Simulation summary

Q: What does r2SCAN on HSE06 geometries give for the fluorine–germanium complex (F_{O}–Ge_{Zr}) in baddeleyite (O2Zr) (charge 0, spin 1/2, on the O site with 3 Zr at a mean 2.09 Å, about C1 symmetry, nucleus: Zr with 7 O at 2.06 to 2.28 Å, 3.74 Å from the atom with the most spin) (remark: this charge is never the stable one; the isotropic part lacks core polarization; in a test radical the isotropic part was over 25% off the all-electron value)?
A: The ⁹¹Zr anisotropic hyperfine coupling constant b (A∥ = a + 2b) is -0.65 MHz.

Task: estimate the DD-PBE0 on HSE06 geometries result for the aluminum–hydrogen complex (Al_{Si}–H_{i}) in zircon (O4SiZr) (charge -1, spin 1/2, about C1 symmetry, nucleus: Zr with 8 O at 2.17 to 2.34 Å and 1 H at 2.49 Å, with the most spin) (remark: hardly checked against measurements for such a metal; this charge is never the stable one; the orbital term is left out, and may be large; the isotropic part lacks core polarization).
Answer: ⁹¹Zr anisotropic hyperfine coupling constant b (A∥ = a + 2b) 26.8 MHz